{"formula": "tetragonal Ca2NiIn8", "sg": "#123", "xc": "r2SCAN meta-GGA", "Im ε_inter at ħω = 0.5 eV": 89, "Im ε_inter at ħω = 0.75 eV": 91, "Im ε_inter at ħω = 1 eV": 61, "Im ε_inter at ħω = 1.25 eV": 42, "Im ε_inter at ħω = 1.5 eV": 40, "Im ε_inter at ħω = 2 eV": 21}
{"formula": "monoclinic Ag4Zn2Ga5", "sg": "#12", "xc": "r2SCAN meta-GGA", "Im ε_inter at ħω = 0.5 eV": 138, "Im ε_inter at ħω = 0.75 eV": 98, "Im ε_inter at ħω = 1 eV": 60, "Im ε_inter at ħω = 1.25 eV": 37, "Im ε_inter at ħω = 1.5 eV": 24, "Im ε_inter at ħω = 2 eV": 17}
{"formula": "Ba3Ag4In4", "sg": "Immm", "xc": "r2SCAN meta-GGA", "Im ε_inter at ħω = 3 eV": 4.7, "Im ε_inter at ħω = 5 eV": 4.4}
{"formula": "orthorhombic MgGa6Sn", "sg": "#38", "xc": "r2SCAN meta-GGA", "Im ε_inter at ħω = 0.5 eV": 245, "Im ε_inter at ħω = 0.75 eV": 157, "Im ε_inter at ħω = 1 eV": 81, "Im ε_inter at ħω = 1.25 eV": 57, "Im ε_inter at ħω = 1.5 eV": 46, "Im ε_inter at ħω = 2 eV": 23}